DFT results

Hf2ZrS5Se [Cm] | r2SCAN+D3(BJ) | mean S–neighbor distance (3 nearest neighbors): 2.548 angstrom
Ti3S2O4 [C2/m] | r2SCAN+D3(BJ) | mean S–neighbor distance (3 nearest neighbors): 2.435 angstrom | mean O–neighbor distance (3 nearest neighbors): 1.958 angstrom